| Compound | Space group | Case | Functional | Remark | Result |
|---|---|---|---|---|---|
| ZrNb2CN2 | I4/mmm, tetragonal | - | DFT (PBEsol) | - | density of states within about 0.2 eV of the Fermi energy 0.399 states/eV per atom |
| LuAuSn | F-43m, cubic | - | PBE+SOC | - | density of states within about 0.2 eV of the Fermi energy 0.093 states/eV per atom |
| GeSn2C3 | P3m1 | at 4 GPa | r2SCAN meta-GGA | - | density of states within about 0.2 eV of the Fermi energy 0.239 states/eV per atom |
| Cr2Pt2SnSb | R3m, rhombohedral | - | DFT (PBEsol) | not the ground state | density of states within about 0.2 eV of the Fermi energy 0.978 states/eV per atom; DOS spin polarization near E_F 56.81 %; highest spin magnetic moment among all atomic sites 2.969 μB |